- amorphous oxide with a metal composition of In:Ga:Zn = 3:1:2, O atom (bonded to 1 In, 1 Ga and 2 Zn; 2.67 Å from the defect) at interstitial H (charge -1; as H on metal; nearest metals In at 1.8 Å, Zn at 2.0 Å, Ga at 2.7 Å, In at 2.8 Å and Zn at 2.9 Å): r²SCAN (remark: such values missed their lab check; a learned potential made the glass; usually not the lowest form at this charge; includes a lasting rearrangement of the glass) quadrupole coupling C_Q of ¹⁷O 2.01 MHz, field-gradient asymmetry η 0.67